* AlCo4Ti5 (P4/mmm): DFT (r2SCAN) log moment slope with log volume 1.48, hydrostatic bulk modulus 150 GPa